formula; symmetry; method; lattice constant a [angstrom]; unit cell dimension c [angstrom]; calculated density [g cm⁻³]; mean nearest-neighbour distance [angstrom]; Li–neighbour distance averaged over the 4 closest atoms [angstrom]
CsLiSe; P4/nmm, no. 129; r2SCAN; 4.687; 7.967; 4.152; 2.991; 2.690